DFT results

La2FeAlO6 [R-3] / MACE-MPA-0 (machine-learned potential) (remark: without LO-TO splitting) / highest optical phonon frequency at Γ 586 cm-1
orthorhombic Mo2ReTaP4 [No. 25] / PBEsol / N(E) within ~0.2 eV of EF 0.376 states/eV per atom
RuGe [Pm-3m] / PET-OMat-S (machine-learned potential) / Hill-averaged shear modulus GH 66.63 GPa / VRH-averaged elastic modulus E 179.9 GPa / elastic stiffness constant C11 375.7 GPa / elastic stiffness constant C12 113.0 GPa / elastic stiffness constant C44 40.74 GPa / polycrystalline Poisson's ratio ν (Hill average) 0.350
YIn4N5 [I4/m] / r2SCAN / volume per atom 13.1 Å^3/atom
B2 ZnAu [No. 221], biaxial ε∥ = -1.2%, (001) plane / PBEsol / N(E) within ~0.2 eV of EF 0.232 states/eV per atom / mean carrier speed at the Fermi energy 15.24 10⁵ m/s / average in-plane stress (tensile positive) -0.970 GPa
ideal beta-cristobalite germanium(IV) oxide [No. 227] / MACE-MPA-0+D3(BJ) (machine-learned potential) / Hill-averaged shear modulus GH 30.68 GPa / VRH-averaged elastic modulus E 83.70 GPa / elastic stiffness constant C11 123.9 GPa / elastic stiffness constant C12 91.93 GPa / elastic stiffness constant C44 47.40 GPa [experiment: GeO2 (amorphous, vitreous): shear modulus 18.1 GPa (298 K), Young's modulus 43.3 GPa (298 K)]
Hf3ZrO8 [Pmm2] / r2SCAN (remark: doubtful) / reciprocal of the direction-averaged inverse hole effective mass 1.280 m_0
trigonal YbMn2SbBi [No. 156], uniaxially strained by +1.6% along [0001] / PBEsol (remark: doubtful) / N(E) within ~0.2 eV of EF 0.283 states/eV per atom
orthorhombic GaZrHf [No. 46], at the lattice parameters of HfZrAl / PBE / N(E) within ~0.2 eV of EF 0.943 states/eV per atom
HfNbSe2Te2, sheet / WC / theoretical E_gap 0.00 eV
orthorhombic NbTaY2O8 [No. 21] / PBE (remark: doubtful) / reciprocal of the direction-averaged inverse hole effective mass 2.934 m_0
trigonal PtCo2Fe3 [No. 164] / PBE / N(E) within ~0.2 eV of EF 1.087 states/eV per atom / near-EF spin polarization -72.85 % / maximum local spin moment 2.848 μB
rhombohedral bismuth antimonide [No. 160] / PBE (remark: without LO-TO splitting) / highest optical phonon frequency at Γ 127 cm-1
InAlN2 [P3m1] / PET-OMat-S (machine-learned potential) / bulk modulus K 147 GPa
rhombohedral ZnSnTe2 [No. 166] / PBEsol / ΔEf -0.22 eV/atom
Fe4Co3Ni [Cmmm], -1.5% uniaxial strain along [010] / PBE / theoretical E_gap 0.00 eV